Calculated properties

When AcGaO3 in Pm-3m is calculated with r²SCANh, the calculated Eg (direct) is 5.02 eV and the ρ_calc is 9.41 g/cm³.
We ran hybrid DFT (HSE06) on CaGaSiN3 in Cc and found that its calculated Eg (direct) is 4.93 eV, its ρ_calc is 4.14 g/cm³ and its energy above the convex hull of competing phases is -11 meV per atom.